Simulation summary

Within LDA, Ba3Mg3CdAu4 (space group Cm) is found to have a cell volume per atom of 25.0 Å3/atom.

Within vdW-DF-cx, Mg3RhO6 (space group R-3) (remark: doubtful: it includes the strain energy of another functional's geometry) is found to have an E_form of -2.02 eV atom⁻¹.

Within HSE06, La3CuHfSe7 (space group P63) is found to have a computed minimum direct energy gap of 2.779 eV.

ZnMoSe4 (space group P2/c) was studied in PBEsol, where its cell volume per atom equals 21.6 Å3/atom.